First-principles data

initially clean Si(111)-(2×2) adatom–rest-atom surface after adsorption of 7.8 F atoms per nm², 1.53 nm² cell | r²SCAN+rVV10 (remark: a rebuilt layer, which a real surface needn't reach) | mean Bader charge before the modification (surface Si bonded to 1 F of the added atoms) 0.02 e | mean Bader charge after the modification (surface Si bonded to 1 F of the added atoms) 0.88 e | mean length of the intact back bonds to Si before the modification (surface Si bonded to 1 F of the added atoms) 2.389 Å | mean length of the intact back bonds to Si after the modification (surface Si bonded to 1 F of the added atoms) 2.359 Å
4H-SiC(000-1), with one H on each top C atom, after replacing 3.1 H per nm² by Br, 0.98 nm² cell | r²SCAN+rVV10 (remark: on the hexagonally stacked one of this polytype's two terraces) | mean Bader charge before the modification (surface C bonded to 1 Br of the added atoms) -2.19 e | mean Bader charge after the modification (surface C bonded to 1 Br of the added atoms) -2.07 e | mean length of the intact back bonds to Si before the modification (surface C bonded to 1 Br of the added atoms) 1.873 Å | mean length of the intact back bonds to Si after the modification (surface C bonded to 1 Br of the added atoms) 1.883 Å